When the (11-20) surface of Ga2CO (space group P3m1) (5.0 Å film) is calculated with PBEsol, the avg. NN distance r_NN is 1.917 angstrom, the height difference between the highest and lowest nuclei in the film is 3.621 angstrom and the closest atom–atom distance is 1.892 angstrom.

When a two-dimensional (2D) nanosheet of V2Cl2FBr3 is calculated with WC (remark: doubtful), the electron work function is 5.70 eV.

We ran LDA on the ordered Ge0.5Si0.5O2(100) surface (space group #65) (6.1 Å thick film) (remark: doubtful: it includes the strain energy of another functional's geometry) and found that its E_surf is 1.36 J m-2.

We ran PET-OMAD-S (machine-learned potential) on Hf5Te4 (space group #87) and found that its formation energy is -0.70 eV per atom.

When the ordered Hf0.5Ti0.5C(110) surface (space group #123) (6.7 Å thick film) is calculated with PBE, the electron work function is 4.08 eV.

We ran PBEsol on a neutral Si-on-Ni antisite in CoNi3Si8 (space group Pm-3m) (24-atom cell) and found that its mean outward displacement of first-shell atoms from the defect site is 0.082 angstrom and its largest displacement of a host atom is 0.082 angstrom.

We ran LDA on the AlGa2NAs2(100) surface (space group #119) (5.6 Å thick film) and found that its electron work function is 4.89 eV.

When Mo3WSTe7 (space group #6) is calculated with r2SCAN, the electronic density of states near the Fermi level (within about 0.4 eV) is 0.290 states/eV per atom.

When a two-dimensional (2D) nanosheet of Mo2ZrO8 (space group #164) (3 layers thick) is calculated with PBE0@PBE, the CBM depth below vacuum is 4.73 eV.

We ran PBEsol on a Ta_W center (site 2 of 3) in Al2W3TiC2 (space group #156) (1 of 12 replaced) and found that its substitution energy is -1.09 eV.

When C substituting for B in Fe2B (space group I4/mcm) (12.5% C) is calculated with PBEsol, the electronic density of states near the Fermi level (within about 0.4 eV) is 0.873 states/eV per atom, the spin polarization P close to the Fermi level is -8.50 %, the net μ_spin per cell is 26.05 μB and the largest local magnetic moment (spin contribution) is 1.665 μB.

We ran PBE+D3(BJ) on the In5PAs3Sb(11-20) surface (space group #160) (8.7 Å thick film) and found that its CBM depth below vacuum is 3.95 eV.

We ran rSCAN on a two-dimensional (2D) nanosheet of BN (space group #42) (layer number N = 1) and found that its CBM depth below vacuum is 0.88 eV. Measurements on BN (cubic, F-43m) find an electron affinity of -0.3 eV.

We ran r2SCAN on Nb2Ta2AsP3 (space group #25) and found that its lattice constant a is 3.350 angstrom, its unit-cell parameter b is 3.367 angstrom and its lattice constant c is 11.52 angstrom.

We ran r2SCAN on a V_Sn (q = 0) center in SnAu5 (space group #155) (supercell size: 24 atoms) and found that its mean outward displacement of first-shell atoms from the defect site is -0.077 angstrom and its largest displacement of a host atom is 0.102 angstrom.

We ran PBE on a film with its surfaces parallel to the (11-20) planes of AlGaSr (thickness ~11 Å, Sn replacing the outermost Al atoms) and found that its electron work function is 3.69 eV.